Computed values

Within PBE0-D3(BJ)//ωB97X-D3(BJ), the reactant complex of the gas-phase ligand exchange NiCl2 + SiH3N(CH3)2 → Ni(N(CH3)2)Cl + SiH3Cl (in the S = 1 spin state) (remark: not checked against measurements) is found to have an enthalpy at 298 K relative to the separated reactants of -118.1 kJ/mol.

an intermediate of the gas-phase ligand exchange SnCl2 + SiF4 → SnClF + SiClF3 (singlet, with both the old and the new bonds) was studied in ωB97M-V//ωB97X-D3(BJ) (remark: not checked against measurements), where its enthalpy at 298 K relative to the separated reactants equals 47.1 kJ/mol.

Within ωB97M-V//ωB97X-D3(BJ), an intermediate of the gas-phase silylation Rh(acac)(cod) + SiH2Cl2 → Rh(SiHCl2)(cod) + Hacac (singlet, whose only reacting bonds are the old Rh-O and the new Rh-Si; Hacac: acetylacetone (enol), acac: acetylacetonate, cod: 1,5-cyclooctadiene) (remark: not checked against measurements) is found to have an enthalpy at 298 K relative to the separated reactants of -25.4 kJ/mol.

Within PW6B95-D3(BJ)//ωB97X-D3(BJ), the reactant-side complex (gas-phase protolysis, Mo(CH3O)Cl4 + CH3OH → Mo(CH3O)2Cl3 + HCl) (in the doublet electronic state) (remark: not checked against measurements) is found to have an enthalpy at 298 K relative to the separated reactants of -77.3 kJ/mol.

Within PBE0-D3(BJ)//ωB97X-D3(BJ), the reactant complex of the gas-phase abstraction Cu(P(CH3)3)(acac) + H → Cu(P(CH2)(CH3)2)(acac) + H2 (doublet; acac: acetylacetonate) (remark: not checked against measurements) is found to have an enthalpy at 298 K relative to the separated reactants of -97.2 kJ/mol.

the reactant-side complex (gas-phase protolysis, W(NH2)2Br3 + NH3 → W(NH2)3Br2 + HBr) (in the doublet electronic state) was studied in PW6B95-D3(BJ)//ωB97X-D3(BJ) (remark: not checked against measurements; strong spin-orbit coupling is left out), where its enthalpy at 298 K relative to the separated reactants equals -95.4 kJ/mol.

an intermediate of the gas-phase ligand exchange YCp3 + AlH3 → YHCp2 + AlH2Cp (in the singlet state, with the new bonds and those yet to be cleaved) was studied in PBE0-D3(BJ)//ωB97X-D3(BJ) (remark: not checked against measurements), where its enthalpy at 298 K relative to the separated reactants equals -98.0 kJ/mol.

the reactant complex of the gas-phase protolysis ZrF4 + HN(CH3)2 → Zr(N(CH3)2)F3 + HF (singlet) was studied in PW6B95-D3(BJ)//ωB97X-D3(BJ) (remark: not checked against measurements), where its enthalpy at 298 K relative to the separated reactants equals -105.5 kJ/mol.

the reactant complex of the gas-phase oxidative addition Ru(acac)2(CO) + CH3OH → RuH(CH3O)(acac)2(CO) (singlet; acac: acetylacetonate) was studied in PW6B95-D3(BJ)//ωB97X-D3(BJ) (remark: not checked against measurements), where its enthalpy at 298 K relative to the separated reactants equals -74.2 kJ/mol.

the reactant complex of the gas-phase oxidative addition Rh(Me-amd)(CO)2 + HBr → RhH(Me-amd)Br(CO)2 (singlet; Me-amd: N,N'-dimethylacetamidinate) was studied in r2SCAN-D4//ωB97X-D3(BJ) (remark: not checked against measurements), where its enthalpy at 298 K relative to the separated reactants equals -45.0 kJ/mol.

Within ωB97M-V//ωB97X-D3(BJ), the initial complex formed by PtCl2(CO)2 and Si2Cl6 en route to Pt(SiCl3)Cl(CO)2 and SiCl4 via gas-phase silylation (in the singlet electronic state) (remark: not checked against measurements) is found to have an enthalpy at 298 K relative to the separated reactants of -20.4 kJ/mol.

Within ωB97M-V//ωB97X-D3(BJ), the reactant complex of the gas-phase protolysis ScCp2Cl + CH3OH → Sc(CH3O)CpCl + CpH (in the singlet electronic state) (remark: not checked against measurements) is found to have an enthalpy at 298 K relative to the separated reactants of -80.7 kJ/mol.